Simulation summary

Formula & Symmetry & Case & Functional & Remark & Result \\
\hline
bare cubic TaN(100), distorted & - & surface Ta atom (bonded to 5 N, and to Cl of the adsorbate; 0.6 Å below the adsorbate-free surface's top heavy atom; one of 2 alike) beside intact adsorbed AlCl3, coverage 0.65 per nm² & PBEsol ΔSCF on r2SCAN+rVV10 geometries & its lab check passed, but had no case like this; the thin slab distorts; the surface is metastable, as it has a lower form; the slab is probably too thin, so it may be 0.4 eV off & Ta 4f7/2 relative binding energy (substrate line set to zero) -0.13 eV \\
amorphous SiO2 with 4.1×10¹⁴ OH/cm² & - & reaction O-[C4H12NSi]* + MoCp2H2 → O-MoH(C5H5)2* + [C4H12NSi]H (MoCp2H2 = bis(cyclopentadienyl)dihydridomolybdenum) at a full inhibitor layer of bis(dimethylamino)dimethylsilane (bound by SiMe2(NMe2)2 + H* → SiC4H12N* + C2H7N; 2.1 per nm²), 1.45 nm² cell, gas at 10 Pa & transition-state theory on r2SCAN+rVV10 & not checked against measurements; from a constrained structure, not a true saddle; one patch of a glass that a learned potential made; the slab has a lower form; with estimated vibrations & log10 of the prefactor of the reaction from the adsorbed state in s⁻¹ at 250 °C 12.7; log10 of the surface reaction rate constant relative to the adsorbed state, k in s⁻¹, T = 250 °C -24.9 \\
Pd8In2Se & P4/mmm & r2SCAN structure & LAK + Boltzmann transport with a constant mean free path & the same calculation in r2SCAN missed its lab check & ordinary low-field Hall coefficient RH for B ∥ a at 295 K (negative for electrons) 4.08 ×10⁻¹⁰ m³/C; low-field ordinary Hall coeff. (295 K, B ∥ c, n-type negative) 0.588 ×10⁻¹⁰ m³/C; ordinary Hall coefficient R0 in the weak-field limit at 295 K, averaged over directions (negative for electron-like carriers) 2.91 ×10⁻¹⁰ m³/C \\
YAG (yttrium aluminium garnet) & Ia-3d & Al-site Ru, on the 16a site with 6 O neighbours at a mean 1.92 Å & DFT-HSE06 & - & zero-phonon energy for electron capture at a centre of charge +1 3.33 eV; lattice reorganization energy λ (e⁻ capture, initial q = +1) 0.91 eV; average phonon energy ⟨ħω⟩ for electron trapping at a defect of charge +1 83 meV; lower limit of the Huang-Rhys parameter for electron capture at q = +1 10.9; classical activation energy for non-radiative electron capture by a centre of charge +1 1.63 eV; PL band maximum ħω_max for radiative capture of a CBM electron in charge state +1 2.43 eV \\
a free-standing (001) film of 6 cation layers cut from tetragonal (P42/nmc) HfO2 & - & indexed on a 3.6 × 3.6 × 5.2 Å cell, with 4 H2O taken up on each face per 25 Å² cell & PBEsol on r2SCAN+rVV10 geometries & the same calculation in r2SCAN+rVV10 missed its lab check; the film left that phase as it relaxed, and what it became depends on the search & reaction energy per H2O taken up by the bare film (negative if exothermic) -1.120 eV \\
β-trisilicon tetranitride & - & Si-site Ir, net spin 2 μB at charge -1 and 1 μB at charge -2 & DD-r2SCAN & the spin is unsure & transition level ε(−/2−) measured from the VBM 4.58 eV; transition level ε(−/2−) measured down from the CBM 2.38 eV \\
Si(111), with one H on each top Si atom & - & reaction Si-H* + SiH2(NEt2)2 → Si-SiH2(NEt2)* + HNEt2 (ligand exchange on a hydrogen-ended surface), 1.15 nm² cell & r2SCAN+rVV10 & not checked against measurements & reactant Ead (negative for exothermic adsorption) -0.55 eV; ΔE_rxn (separated reactants → separated products) 0.22 eV; reaction energy from separated reactants to separated products at the most favorable site found 0.15 eV; reaction energy ΔE from non-interacting reactants to adsorbed products, desorption not included -0.16 eV; energy required to desorb the gaseous product 0.37 eV \\
the Si adatom on Si-terminated C49 TiSi2(110) & - & top atoms shifted to the lowest form found in the cut's own cell & RPBE & not checked against measurements; its lowest form is 2 × Si vacancy plus 3 × Si adatom; a lower form of the defect may exist; may not be converged with the cell's size; uses lower magnetic states in which it wasn't relaxed; another, rearranged cut of this plane is lower; this form of the face wouldn't be stable in equilibrium & effective formation energy at 300 °C relative to the stoichiometric bulk crystal -1.11 eV \\
TlCu4Se3 & P4/mmm & r2SCAN structure & r2SCAN + Boltzmann transport with a constant mean free path & not checked against measurements & orbital MR (B ⊥ I, Bλ = 100 T nm, three-axis average) 1.4 %; orbital MR (B ⊥ I, Bλ = 1000 T nm, three-axis average) 58 %; longitudinal orbital magnetoresistance Δρ/ρ at Bℓ = 100 T nm, averaged over three axes 0.79 %; longitudinal orbital magnetoresistance Δρ/ρ at Bℓ = 1000 T nm, averaged over three axes 28 % \\
ordered ZrSb0.5P0.5 & P63/mmc & r2SCAN structure & r2SCAN + Boltzmann transport with a constant mean free path & this method missed its lab check & Hall carrier concentration nH at 295 K (from the magnitude of the mean RH) 0.542 ×10²² cm⁻³; carrier Hall mobility normalised to a mean free path of 1 nm at 295 K 3.03 cm2/V·s \\
crystalline SiGe (F-43m) containing 6.25 B_Ge impurities per hundred Ge sites (1.5×10²¹ cm⁻³) & - & ordered alloy, periodic array of neutral dopants, at the undoped r2SCAN lattice, no spin-orbit coupling & DFT-r2SCAN & not checked against measurements & p/NA 1 \\
low-density amorphous InGaZnO4 (5.24 g/cm³) & - & In atom (neighbours O at 2.04, 2.09, 2.10, 2.11 and 2.26 Å; nearest metal Zn at 2.85 Å; 6.44 Å from the defect) at an O vacancy holding one H (charge 0; as H on metal; the missing O was bonded to 2 Ga and 2 Zn; nearest metals Ga at 1.7 Å, Zn at 2.5 Å, Ga at 2.9 Å, In at 3.3 Å and Zn at 3.5 Å) & HSE06 on r2SCAN geometries & a learned potential made the glass; this form is never the stable one in HSE06 & spin-up minus spin-down s-electron count in the atomic PAW sphere 0.002 electrons; on-site p spin magnetisation within the PAW radius 0.002 electrons; d contribution to the atomic spin moment inside the PAW sphere 0.001 electrons \\
Br-adsorbed TiN(100) (θ = 1.4 Br/nm², initially adsorbate-free surface) & - & 0.71 nm² cell & r2SCAN+rVV10 & - & work function (WF) 4.38 eV; ΔΦ relative to the unmodified surface 1.57 eV \\
Pd2B & Pnnm & - & DFT-PBEsol & not checked against measurements & a-axis Drude plasma energy squared 34.4 eV²; square of the intraband plasma energy along the b axis 47.9 eV²; square of the intraband plasma energy along the c axis 16.1 eV² \\
an isolated pair of neutral Se and Sr atoms & - & lowest electronic state found & scalar-relativistic r2SCAN & - & HOMO level at 1.3 Å separation -2.42 eV; HOMO level at 1.4 Å separation -3.08 eV; HOMO level at 1.5 Å separation -3.06 eV; HOMO level at 1.6 Å separation -3.12 eV; HOMO level at 1.8 Å separation -3.15 eV; HOMO level at 2 Å separation -3.71 eV \\
B20 cobalt monosilicide & - & Co-site vanadium & RPBE & not checked against measurements & trace of the relaxation volume tensor 6.8 Å³; local magnetic moment on the solute atom 1.2 μB; ΔM_tot (defective minus pristine cell) 3.2 μB; slope of the defect formation energy versus biaxial strain in the (001) plane (tensile positive) -106 meV/%; strain coefficient of the formation energy for uniaxial stress along [100], tension positive -38 meV/% \\
amorphous indium gallium zinc oxide with an atomic ratio of In:Ga:Zn = 2:1:1 & - & O atom (bonded to 1 In, 2 Ga and 1 Zn; 3.59 Å from the defect) at interstitial H (charge -1; as H on metal; nearest metals Zn at 1.6 Å, Zn at 1.7 Å, In at 2.6 Å, Ga at 2.9 Å and Zn at 3.2 Å) & DFT-r2SCAN & such values missed their lab check; a learned potential made the glass; usually not the lowest form at this charge; includes a lasting rearrangement of the glass & ¹⁷O quadrupole coupling constant (C_Q) -3.14 MHz; electric-field-gradient (EFG) asymmetry η 0.59 \\
cleavage of the Si–H bond in the Si(OSiH3)2(SiH3)–H cluster model of native silicon oxide by OH⁻ in aqueous solution & - & 3 further explicit waters, etchant at 1 mol/L, associative path & ωB97M-V/SMD//B3LYP-D4 & this method missed its lab check & electronic energy of the entrance-channel complex relative to the separated-reactant asymptote -28.3 kJ/mol; E_elec rel. to isolated reactants (TS1, Si-O formation/H transfer) -29.2 kJ/mol; electronic energy ΔE of the addition intermediate referenced to the free reactants -85.4 kJ/mol; electronic energy of the second transition state relative to the separated reactants (Si-H breaks and 2 H transfers) -35.7 kJ/mol; electronic energy of the product complex relative to the isolated reactants -152.8 kJ/mol \\
zinc-blende Ge0.5Si0.5 & - & V_Ge, ordered model, charge +2, no free-carrier scattering & r2SCAN + T-matrix and Boltzmann transport & this method missed its lab check on dopants that give free carriers; the real, disordered material conducts heat much less well; a lower structure may have been missed; this charge state may not be the stable one; rough, as an atom is too loosely held to be harmonic; sensitive to a small gap between the defect's levels & lattice thermal conductivity at room temperature for a defect concentration of 1 × 10¹⁷ cm⁻³ 124 W/(m K); phonon heat conductivity for 1 × 10¹⁸ defects per cubic centimetre at room temperature 105 W/(m K); κ_lat(300 K) at a defect concentration of 1×10¹⁹ cm⁻³ 63.5 W/(m K); κL at room temperature with 1 × 10²⁰ defects/cm³ 23.6 W/(m K) \\
CHC(ads) on RuSi(110) (CsCl structure type), mixed Ru–Si termination & - & 0.97 nm² cell & rev-vdW-DF2 & - & electron work function at a surface coverage of 5.1 nm⁻² 4.07 eV; mean atoms-in-molecules (Bader) net charge per adsorbate at 5.1 per square nanometre -1.22 e; electron work function at a surface coverage of 6.2 nm⁻² 3.99 eV; mean atoms-in-molecules (Bader) net charge per adsorbate at 6.2 per square nanometre -1.30 e; electron work function at a surface coverage of 7.2 nm⁻² 3.77 eV; mean atoms-in-molecules (Bader) net charge per adsorbate at 7.2 per square nanometre -1.14 e \\
gaseous Pt(CO) & - & name: carbonylplatinum & ωB97M-V//ωB97X-D3(BJ) & not checked against measurements & vertical electron affinity (VEA) 0.93 eV; adiabatic electron affinity 0.98 eV; vertical photodetachment energy of the anion 0.99 eV \\
I/Al(111) with 1.2 I atoms nm⁻² adsorbed on the originally clean surface & - & 0.83 nm² cell & r2SCAN+rVV10 & from a provisional projection & mean I-Al ICOHP for added I bonded to 2 Al -2.28 eV; ICOBI_avg (I–Al) for added I with 2 I–Al bonds 0.40 \\
gas-phase dissociation BH3(PMe3) → BH2(PMe3) + H & - & - & r2SCAN-D4//ωB97X-D3(BJ) & not checked against measurements & bond strength (BDE, 0 K) 3.75 eV \\
WO2⁻ + OH channel of dissociative attachment to WO2(OH) in the gas phase & - & - & PBE0-D3(BJ)//ωB97X-D3(BJ) & not checked against measurements & thermochemical reaction threshold ΔE(0 K) 3.18 eV \\